{"compound": "Fe4ZnSi3", "space_group": "Im-3m", "method": "DFT (PBEsol)", "mean atomic volume [Å3/atom]": 10.5}
{"compound": "FeNi3Al2", "space_group": "P-3m1", "method": "DFT (r2SCAN)", "shear modulus [GPa]": 46, "E-modulus [GPa]": 127}